According to DFT-PBE, Li2AgP (space group P63/mmc) has a density of states within about 0.2 eV of the Fermi energy of 0.069 states/eV per atom.
At the PBEsol+SOC level, intermetallic PdAl (space group R-3m) shows a density of states within about 0.2 eV of the Fermi energy of 0.277 states/eV per atom and a Fermi-surface average of vF of 9.611 10⁵ m/s.
According to DFT-PBEsol, intermetallic Hg3Bi2 (space group Pn-3m) has a density of states within about 0.2 eV of the Fermi energy of 0.451 states/eV per atom.
According to DFT-PBEsol, copper tantalum sulfide (CuTaS3) (space group Amm2) has a density of states within about 0.2 eV of the Fermi energy of 0.410 states/eV per atom.